r²SCAN predicts that PtAu5 (C2/m) has a formation energy of 0.0 eV per atom.